Calculations on tetragonal Br$_6$HgRb$_2$Se (I4/mmm) with r2SCAN+rVV10 yield a cell volume per atom of 35 Å3/atom. Calculations on monoclinic sodium silver technetium chloride (NaAg$_2$TcCl$_8$) (P2/m) with r2SCAN+rVV10 yield a cell volume per atom of 24 Å3/atom. Calculations on Li4OsTcO6 (C2) with r²SCAN yield a cell volume per atom of 9 Å3/atom. With r²SCAN, we obtain for monoclinic Ca$_6$AgIn$_5$ intermetallic (P2/m) a cell volume per atom of 28 Å3/atom. Calculations on rhombohedral F$_6$KN (R$\bar{3}$m) with r²SCAN yield a cell volume per atom of 13 Å3/atom. With r2SCAN+U, we obtain for orthorhombic lithium silver uranium bromide (LiAgUBr$_6$) (Pnn2) a cell volume per atom of 30 Å3/atom. Calculations on hexagonal LaZnSn intermetallic (P$\bar{6}$m2) with r²SCAN yield a cell volume per atom of 26 Å3/atom. With r²SCAN, we obtain for cubic indium molybdenum selenide (InMo$_4$Se$_8$) (F$\bar{4}$3m) a cell volume per atom of 22 Å3/atom.